At the HSE06 hybrid DFT level, a 2D sheet of PtS2 shows an IP of 7.1 eV.